According to r2SCAN, orthorhombic CaPtGaSn in Cmc2₁, No. 36 has a reflectivity for light of wavelength 450 nm of 51 %, a reflectivity for light of wavelength 550 nm of 49 %, a reflectivity for light of wavelength 633 nm of 50 % and a reflectivity for light of wavelength 650 nm of 51 %. According to r2SCAN, monoclinic Ag₃OsCl₂F₆ in C2/m, No. 12 has a maximum sphere-projected spin moment of 1.37 Bohr magnetons. According to r2SCAN+U, monoclinic CsRb₂MoF₆ in P2₁/c, No. 14 has an absolute value of eQV_zz/h at the rubidium nucleus of 11.2 MHz, a Rb NQR frequency ν_NQR (highest line) of 6.37 MHz, a principal EFG component Vzz at the Mo site of 0.99 ×10²¹ V/m², an EFG asymmetry parameter η at the Mo site of 0.45, an absolute value of eQV_zz/h at the molybdenum nucleus of 0.525 MHz and a Mo NQR frequency ν_NQR (highest line) of 0.152 MHz. At the r2SCAN level, Mn4Co4GeSi3 in Pm shows an atomic volume of 12 Å^3/atom.